Calculated properties

intermetallic Ba₂SnAl (No. 8) was studied in vdW-DF, where its density of states within about 0.4 eV of the Fermi level equals 0.575 states/eV per atom.

CuHg2GaTe2S2 (C2) was studied in SevenNet-0 (machine-learned potential), where its shear modulus (Hill average) equals 12.33 GPa, its Young's modulus (Hill average) equals 33.83 GPa, its highest zone-centre vibration of the computed cell equals 276.9 cm⁻¹, its energy of mixing from CuHg2GaS4 and CuHg2GaTe4 in the I-42m structure equals 19.22 meV/atom, its Poisson's ratio (Hill average) equals 0.372 and its longitudinal speed of sound in a polycrystal equals 3.062 km/s.

Within HISS, a two-dimensional structure of WMo₄S₄Se₆ (remark: doubtful) is found to have an electron affinity of 4.3 eV.

Within PET-MAD-S 1.6 (machine-learned potential), the neutral point defect V_La in lanthanum rhodium germanide LaRhGe₂ (No. 63) (supercell size: 32 atoms, reference: pure elements) is found to have a formation energy of 4.2 eV.

Within vdW-DF3-opt2, the (010) surface of Ba3MgGe2 (Ibam) (23.0 Å film) (remark: doubtful: it includes the strain energy of another functional's geometry) is found to have a surface energy of 0.5 J/m2.

Within DFT (PBEsol), the intermetallic NiCu₄ (101) surface (No. 139) (5.0 Å thick film) is found to have a work function of 4.8 eV.

Within DFT (r2SCAN), the (010) surface of SrCuMnTe3 (P21/m) (8.3 Å film) is found to have a work function of 4.6 eV.

the Nb₄AlC₂As (11-20) surface (No. 187) (8.0 Å thick film) was studied in HSE12s, where its work function equals 3.8 eV.